Mn2PtNi9 [P-3m1] by LDA (VWN) (remark: doubtful: it includes the strain energy of another functional's geometry) => energy of mixing from MnNi3 and PtNi3 in the Pm-3m structure 20.67 meV/atom